Q: What does a collision-limit estimate on r²SCAN-D4//PBE0-D3(BJ) give for the gas-phase reaction BH2(NHtBu) → BH2 + NHtBu (remark: not checked against measurements)?
A: The log10 of an upper bound on the high-pressure rate constant in s⁻¹ (200 °C) is -40.5, the log10 of an upper bound on the high-pressure rate constant in s⁻¹ (300 °C) is -30.0 and the log10 of an upper bound on the high-pressure rate constant in s⁻¹ (400 °C) is -22.6.

Q: What does a collision-limit estimate on ωB97M-V//PBE0-D3(BJ) give for the gas-phase reaction VMe4 → VMe3 + Me (remark: not checked against measurements)?
A: The log10 of an upper bound on the high-pressure rate constant in s⁻¹ (200 °C) is -4.9, the log10 of an upper bound on the high-pressure rate constant in s⁻¹ (300 °C) is -0.9 and the log10 of an upper bound on the high-pressure rate constant in s⁻¹ (400 °C) is 1.9.

Task: estimate the a collision-limit estimate on CCSD(T)//PBE0-D3(BJ) result for the gas-phase reaction Ta(NMe2)3 → Ta(NMe2)2 + NMe2 (remark: not checked against measurements).
Answer: log10 of an upper bound on the high-pressure rate constant in s⁻¹ (200 °C) -20.9, log10 of an upper bound on the high-pressure rate constant in s⁻¹ (300 °C) -13.8 and log10 of an upper bound on the high-pressure rate constant in s⁻¹ (400 °C) -8.9

Task: estimate the a collision-limit estimate on CCSD(T)//PBE0-D3(BJ) result for the gas-phase reaction SnMe3(CF3) → SnMe2(CF3) + Me (remark: not checked against measurements).
Answer: log10 of an upper bound on the high-pressure rate constant in s⁻¹ (200 °C) -14.0, log10 of an upper bound on the high-pressure rate constant in s⁻¹ (300 °C) -8.3 and log10 of an upper bound on the high-pressure rate constant in s⁻¹ (400 °C) -4.2

Task: estimate the a collision-limit estimate on ωB97M(2)//PBE0-D3(BJ) result for the gas-phase reaction [AlH2F]2 → 2 AlH2F (remark: not checked against measurements).
Answer: log10 of an upper bound on the high-pressure rate constant in s⁻¹ (200 °C) -0.9, log10 of an upper bound on the high-pressure rate constant in s⁻¹ (300 °C) 2.4 and log10 of an upper bound on the high-pressure rate constant in s⁻¹ (400 °C) 4.7

Q: What does a collision-limit estimate on CCSD(T)//PBE0-D3(BJ) give for the gas-phase reaction SbHMe2 → SbMe2 + H (remark: not checked against measurements)?
A: The log10 of an upper bound on the high-pressure rate constant in s⁻¹ (200 °C) is -14.3, the log10 of an upper bound on the high-pressure rate constant in s⁻¹ (300 °C) is -8.9 and the log10 of an upper bound on the high-pressure rate constant in s⁻¹ (400 °C) is -5.2.

Q: What does a collision-limit estimate on ωB97M(2)//PBE0-D3(BJ) give for the gas-phase reaction CuCp(NCMe) → CuCp + MeCN (NCMe: acetonitrile) (remark: not checked against measurements)?
A: The log10 of an upper bound on the high-pressure rate constant in s⁻¹ (200 °C) is -1.0, the log10 of an upper bound on the high-pressure rate constant in s⁻¹ (300 °C) is 2.3 and the log10 of an upper bound on the high-pressure rate constant in s⁻¹ (400 °C) is 4.6.

Q: What does a collision-limit estimate on ωB97M-V//PBE0-D3(BJ) give for the gas-phase reaction Co(CO)2(NO)(NMe3) → Co(CO)2(NO) + NMe3 (remark: not checked against measurements; spin-contaminated)?
A: The log10 of an upper bound on the high-pressure rate constant in s⁻¹ (200 °C) is 7.5, the log10 of an upper bound on the high-pressure rate constant in s⁻¹ (300 °C) is 9.6 and the log10 of an upper bound on the high-pressure rate constant in s⁻¹ (400 °C) is 11.0.

Task: estimate the a collision-limit estimate on CCSD(T)//PBE0-D3(BJ) result for the gas-phase reaction ScCl2(hmds) → ScCl2 + hmds (hmds: bis(trimethylsilyl)amido) (remark: not checked against measurements).
Answer: log10 of an upper bound on the high-pressure rate constant in s⁻¹ (200 °C) -36.2, log10 of an upper bound on the high-pressure rate constant in s⁻¹ (300 °C) -26.2 and log10 of an upper bound on the high-pressure rate constant in s⁻¹ (400 °C) -19.2

Task: estimate the a collision-limit estimate on r²SCAN-D4//PBE0-D3(BJ) result for the gas-phase reaction SeH(OtBu) → SeH + OtBu (remark: not checked against measurements).
Answer: log10 of an upper bound on the high-pressure rate constant in s⁻¹ (200 °C) -4.6, log10 of an upper bound on the high-pressure rate constant in s⁻¹ (300 °C) -0.7 and log10 of an upper bound on the high-pressure rate constant in s⁻¹ (400 °C) 2.0

Q: What does a collision-limit estimate on ωB97M-V//PBE0-D3(BJ) give for the gas-phase reaction Sn(NMe2)2(OiPr)2 → Sn(NMe2)(OiPr)2 + NMe2 (remark: not checked against measurements; unsure, as CCSD(T) disagrees)?
A: The log10 of an upper bound on the high-pressure rate constant in s⁻¹ (200 °C) is -6.0, the log10 of an upper bound on the high-pressure rate constant in s⁻¹ (300 °C) is -1.3 and the log10 of an upper bound on the high-pressure rate constant in s⁻¹ (400 °C) is 2.0.

Q: What does a collision-limit estimate on CCSD(T)//PBE0-D3(BJ) give for the gas-phase reaction Zr(SiH3)Cl3 → ZrCl3 + SiH3 (remark: not checked against measurements)?
A: The log10 of an upper bound on the high-pressure rate constant in s⁻¹ (200 °C) is -7.3, the log10 of an upper bound on the high-pressure rate constant in s⁻¹ (300 °C) is -2.9 and the log10 of an upper bound on the high-pressure rate constant in s⁻¹ (400 °C) is 0.2.

Q: What does a collision-limit estimate on ωB97M(2)//PBE0-D3(BJ) give for the gas-phase reaction SnMe3I → SnMe2I + Me (remark: not checked against measurements)?
A: The log10 of an upper bound on the high-pressure rate constant in s⁻¹ (200 °C) is -13.5, the log10 of an upper bound on the high-pressure rate constant in s⁻¹ (300 °C) is -7.8 and the log10 of an upper bound on the high-pressure rate constant in s⁻¹ (400 °C) is -3.9.

Task: estimate the a collision-limit estimate on PBE0-D3(BJ) result for the gas-phase reaction Sn(tBu)4 → Sn(tBu)3 + tBu (remark: not checked against measurements).
Answer: log10 of an upper bound on the high-pressure rate constant in s⁻¹ (200 °C) -2.7, log10 of an upper bound on the high-pressure rate constant in s⁻¹ (300 °C) 1.5 and log10 of an upper bound on the high-pressure rate constant in s⁻¹ (400 °C) 4.5

Task: estimate the a collision-limit estimate on PBE0-D3(BJ) result for the gas-phase reaction Pt(C2H4)(CO)3 → Pt(CO)3 + C2H4 (remark: not checked against measurements; at the collision or kT/h limit).
Answer: log10 of an upper bound on the high-pressure rate constant in s⁻¹ (200 °C) 13.0

Q: What does a collision-limit estimate on r²SCAN-D4//PBE0-D3(BJ) give for the gas-phase reaction [GaCl2(SMe)]2 → 2 GaCl2(SMe) (remark: not checked against measurements)?
A: The log10 of an upper bound on the high-pressure rate constant in s⁻¹ (200 °C) is 2.6, the log10 of an upper bound on the high-pressure rate constant in s⁻¹ (300 °C) is 5.6 and the log10 of an upper bound on the high-pressure rate constant in s⁻¹ (400 °C) is 7.7.